First-principles data

crystal  symmetry  system  functional  remark  result
wurtzite AlN  No. 186  Ge-vacancy pair (Ge_Al–Va_N), charge -1, spin 1/2, about Cs symmetry, nucleus: N with 3 Al at 1.87 to 1.90 Å and 1 Ge at 2.01 Å, 4.37 Å from the atom with the most spin, mean of 2 alike  HSE06  this charge is never the stable one  smallest-magnitude principal value of the ¹⁴N hyperfine tensor 9.68 MHz; principal component of A(¹⁴N) with the second-largest magnitude 9.72 MHz; principal ¹⁴N hyperfine coupling constant of largest magnitude 13.1 MHz; part of the ¹⁴N hyperfine constant a_iso due to core-electron spin polarization -0.91 MHz
a-InGaZnO (In:Ga:Zn = 5:1:3)  -  O atom (neighbours Zn at 1.92 Å (which has 4 O), In at 2.06 Å (5 O), In at 2.18 Å (5 O), In at 2.59 Å (4 O); 3.6 Å from the defect) at an O vacancy (charge 0; the missing O was bonded to 2 In, 1 Ga and 1 Zn; nearest metals In at 1.7 Å, In at 1.9 Å, Zn at 2.6 Å, Ga at 3.2 Å and Ga at 3.3 Å)  r2SCAN  such values missed their lab check; a learned potential made the glass  nuclear quadrupole coupling constant C_Q of ¹⁷O 3.04 MHz; asymmetry parameter of the nuclear quadrupole interaction 0.34
hydroxylated bixbyite In2O3(111) with 3.4 bridging OH/nm²  -  reaction O-H* + Hf(NEtMe)4 → O-Hf(NEtMe)3* + HNEtMe (first ligand exchange), periodic surface cell, 1.78 nm²  r2SCAN+rVV10  this method missed its lab check on barriers; a barrierless path may exist; the path ends above the lowest product, and the step's own rise may be far lower  effective energy barrier including the desorption step (largest climb from any state to any later state) 1.17 eV
reaction 5 Ni(tmeda)Cl2(g) + 13/2 [Al(N(CH3)2)3]2(g) → Ni5Al3(s) + 10 Al(N(CH3)2)2Cl(g) + 5 tmeda(g) + 19 CH3NCH2(g) + 19/2 H2(g)  -  tmeda: tetramethylethylenediamine  ωB97M-V with measured sublimation enthalpies and rev-vdW-DF2's formation energy of the solid  this method missed its lab check  reaction enthalpy at 298 K 30.17 eV
C on Ga's site with added H near the interface of Si3N4 on the polar faces of GaN  -  3.7 Å into the GaN from its (0001) gallium-face interface with Si3N4 (interface 1)  HSE06  one site in one model; not checked against measurements  dissociation energy for release of a free H atom, defect charge q = 0 in both initial and final states 3.82 eV; BE w.r.t. free H atom (positive = bound, EF at GaN CB edge) 3.82 eV
amorphous InGaZnO4 (cooled at 3 K/ps)  -  O atom (of a hydroxyl; neighbours Zn at 1.90 Å (which has 4 O), Zn at 1.95 Å (4 O), Zn at 2.03 Å (5 O); H at 1.032 Å; 1.03 Å from the defect) at interstitial H (charge +1; as a hydroxyl; nearest metals Zn at 2.3 Å, Zn at 2.4 Å, Zn at 2.5 Å, Ga at 2.6 Å and In at 2.9 Å)  LAK on r2SCAN geometries  such values missed their lab check; a learned potential made the glass; includes a lasting rearrangement of the glass; the sign means little, as η is near 1  nuclear quadrupole coupling constant C_Q of ¹⁷O -3.32 MHz; asymmetry parameter of the nuclear quadrupole interaction 0.80
splitting of adsorbed HCO into adsorbed CO and one hydrogen adatom on the silicon-terminated (210) face of HfSi (axis lengths b < c < a)  -  -  rev-vdW-DF2  not checked against measurements  reaction energy for separately adsorbed reactants and products 0.21 eV
2H-MoTe2  -  N interstitial (N_i)  HSE06  a lower state may be missing; this method missed its lab check  ε(+1/0) − Ev 0.37 eV; Ec − ε(+1/0) 0.84 eV
rhombohedral BaTiO3  No. 160  Sc substitutional on Ba (Sc_Ba)  DD-RSH-CAM  less sure for a partly filled d or f shell; this method missed its lab check  ε(+1/0) − Ev 3.85 eV; Ec − ε(+1/0) 1.34 eV
monoclinic HfO2  -  Mg-N pair (Mg_Hf–N_O), charge 0, spin 1/2, on the O site with 3 Hf at a mean 2.08 Å, about C1 symmetry, nucleus: Mg with 6 O at 2.01 to 2.29 Å and 1 N at 2.37 Å, part of the defect, 2.37 Å from the atom with the most spin  r2SCAN on HSE06 geometries  the isotropic part lacks core polarization  isotropic hyperfine constant a(²⁵Mg) 2.61 MHz; anisotropic ²⁵Mg hyperfine coupling constant b (A∥ = a + 2b) -0.29 MHz
clean GaSb(110) surface  -  reaction As(CH3)3(g) → As(CH3)2* + CH3* (dissociative adsorption; As(CH3)2 goes to the Sb atom and CH3 to the Ga atom) at two bonded surface atoms (bare Ga and bare Sb), periodic surface cell, 1.58 nm²  transition-state theory on RPBE//r2SCAN+rVV10  r2SCAN+rVV10 missed its lab check on barriers; a lower path may exist; one fragment hasn't reached its own site  log10 of the number of barrier crossings per second per free site from the gas at 1 Torr, 400 °C -14.7; log10 of the number of barrier crossings per second per free site from the gas at 1 Torr, 550 °C -11.8; log10 of the number of barrier crossings per second per free site from the gas at 1 Torr, 700 °C -9.7
8-formula-unit BaZrO3 perovskite supercell with 1 Mg substituted for Ba  -  stress-free, space group Amm2  PBEsol  not checked against measurements  lowest optical phonon frequency at q = 0 (40-atom cell, no non-analytic correction) 71 1/cm; highest Γ-point optical phonon frequency (40-atom cell, without LO-TO splitting) 788 1/cm
O_i near the interfaces of the Hf0.5Zr0.5O2/SiO2/Si(001) stack  -  0.1 Å into the amorphous Hf0.5Zr0.5O2 from interface 2, the first interface of SiO2 with Hf0.5Zr0.5O2, bonded to 1 Si + 2 Zr at charge 0, bonded to 1 Si + 2 Zr at charge -2, Fermi level at the VBM of Si, against O2 molecules  HISS  one site in one model; the defect moves or rebonds away from this site; its depth differs with its charge; not checked against measurements  formation energy for a defect charge of -2 -1.76 eV
initially clean rutile GeO2(110) with 2.8 adsorbed HF molecules per nm²  -  1.07 nm^2 surface supercell  rev-vdW-DF2//r2SCAN+rVV10  sensitive to the slab's thickness  shift of the vacuum level from the unmodified surface, relative to the potential deep in the slab -0.20 eV
a-InGaZnO (In:Ga:Zn = 3:1:1)  -  O atom (neighbours Zn at 1.91 Å (which has 4 O), In at 2.08 Å (5 O), In at 2.15 Å (5 O); 2.53 Å from the defect) at interstitial H (charge -1; as H on metal; nearest metals In at 1.9 Å, In at 2.2 Å, Ga at 2.8 Å, Zn at 2.9 Å and In at 2.9 Å)  HSE06 ΔSCF on r2SCAN geometries  not checked against measurements; a learned potential made the glass; usually not the lowest form at this charge; without the cell's charged background, about 0.2 eV higher per unit of positive charge  oxygen 1s core-level binding energy minus its mean value in the film without defects -0.70 eV
SiO2 on the polar faces of GaN  -  N atom (bonded to 1 Ge at 1.79 Å and 3 Ga at 1.97 to 2.01 Å; bonded to the added Ge; 1.6 Å into the GaN from the interface at the Ga face (0001) of GaN) at a Ga dangling bond (backed by three N) with Ge in place of the Ga (charge +2; 1.2 Å into the GaN from the interface at the Ga face (0001) of GaN) in a stack  PBEsol ΔSCF on HSE06 geometries  atoms' shifts narrowly missed their lab check; one small model of the interface  N 1s core-level shift relative to the mean binding energy inside defect-free GaN 1.42 eV; initial-state term of the N 1s XPS chemical shift, measured from the mean peak position within the GaN layer of the defect-free model 1.40 eV; final-state contribution to the N 1s binding-energy shift relative to the mean line inside defect-free GaN 0.02 eV